DFT results

With r2SCAN with spin–orbit coupling, we obtain for Mg5SrSb4 (P-3m1, No. 164) (remark: The undoped crystal's own electrons and holes change the coefficient by 10 μV/K or more up to 10¹⁸ per cm³ at 600 K and up to 10¹⁹ at 900 K, and the second set's often at heavier doping and lower temperature too. Those values hang on the gap, and on giving electrons and holes the same relaxation time. r2SCAN usually makes a gap too narrow. HSE06 gives these bands a gap of 0.71 eV) a Seebeck coefficient α at room temperature without doping of -75 μV/K. Calculations on In3Y2LaTe6 (C2/m, No. 12) with HSE06 with spin–orbit coupling yield a thermopower S at 900 K (undoped, direction of third-highest electrical conductivity) of 199 μV/K. With HSE06 with spin–orbit coupling, we obtain for Ag2O3 (Fdd2, No. 43) a Seebeck coefficient α at 900 K without doping of -752 μV/K. Calculations on IrSe2 (Pnma) with r2SCAN with spin–orbit coupling (remark: The undoped crystal's own electrons and holes change the coefficient by 10 μV/K or more up to 10²¹ per cm³ at 300 K, up to 10²¹ at 600 K and up to 10²¹ at 900 K, and the second set's often at heavier doping and lower temperature too. Those values hang on the overlap, and on giving electrons and holes the same relaxation time. r2SCAN can close a real gap) yield an intrinsic b-axis thermopower at room temperature of 9 μV/K and an intrinsic b-axis thermopower at 600 K of 0 μV/K. With r2SCAN with spin–orbit coupling, we obtain for guanajuatite (Bi2Se3) (remark: The undoped crystal's own electrons and holes change the coefficient by 10 μV/K or more up to 10¹⁸ per cm³ at 600 K and up to 10¹⁹ at 900 K, and the second set's often at heavier doping and lower temperature too. Those values, of which some even have their sign reversed, hang on the gap, and on giving electrons and holes the same relaxation time. r2SCAN usually makes a gap too narrow. HSE06 gives these bands a gap of 0.99 eV) a Seebeck coefficient along c at zero doping and T = 900 K of -124 μV/K. With r2SCAN with spin–orbit coupling, we obtain for LaSeF (P63/mmc, No. 194) an intrinsic Seebeck coefficient along the a axis at 900 K of -356 μV/K and a Seebeck coefficient along c at zero doping and T = 900 K of -439 μV/K. With r2SCAN with spin–orbit coupling, we obtain for Al2BiS4 (P4/nnc, No. 126) an intrinsic Seebeck coefficient along the a axis at 900 K of 217 μV/K. With HSE06 with spin–orbit coupling, we obtain for high-pressure orthorhombic FeP4 an intrinsic Seebeck coefficient along the a axis at 900 K of -145 μV/K, an intrinsic b-axis thermopower at 900 K of -194 μV/K and a Seebeck coefficient along c at zero doping and T = 900 K of -154 μV/K. With r2SCAN with spin–orbit coupling, we obtain for VCuK2S4 (Fddd, No. 70) (remark: The undoped crystal's own electrons and holes change the coefficient by 10 μV/K or more up to 10¹⁸ per cm³ at 900 K, and the second set's often at heavier doping and lower temperature too. Those values hang on the gap, and on giving electrons and holes the same relaxation time. r2SCAN usually makes a gap too narrow. HSE06 gives these bands a gap of 2.29 eV) an intrinsic Seebeck coefficient along the a axis at 600 K of 556 μV/K and an intrinsic b-axis thermopower at 600 K of -293 μV/K. Calculations on MgBa2AsP (Cmc21, No. 36) with HSE06 with spin–orbit coupling yield an intrinsic Seebeck coefficient along the a axis at 600 K of -348 μV/K, an intrinsic b-axis thermopower at 600 K of -354 μV/K and a Seebeck coefficient along c at zero doping and T = 600 K of -350 μV/K. Calculations on HfAu2Te3 (C2/m, No. 12) with r2SCAN with spin–orbit coupling (remark: The undoped crystal's own electrons and holes change the coefficient by 10 μV/K or more up to 10¹⁹ per cm³ at 600 K and up to 10²⁰ at 900 K, and the second set's often at heavier doping and lower temperature too. Those values, of which some even have their sign reversed, hang on the gap, and on giving electrons and holes the same relaxation time. r2SCAN usually makes a gap too narrow. HSE06 gives these bands a gap of 0.71 eV) yield a S (undoped, highest-σ direction, 600 K) of -13 μV/K and a S (undoped, highest-σ direction, 900 K) of -13 μV/K. With r2SCAN with spin–orbit coupling, we obtain for Ca3Ga2As4 (Pnnm) (remark: The undoped crystal's own electrons and holes change the coefficient by 10 μV/K or more up to 10¹⁸ per cm³ at 600 K and up to 10¹⁹ at 900 K, and the second set's often at heavier doping and lower temperature too. Those values, of which some even have their sign reversed, hang on the gap, and on giving electrons and holes the same relaxation time. r2SCAN usually makes a gap too narrow. HSE06 gives these bands a gap of 0.77 eV) an intrinsic Seebeck coefficient along the a axis at room temperature of -40 μV/K and an intrinsic b-axis thermopower at 600 K of -17 μV/K.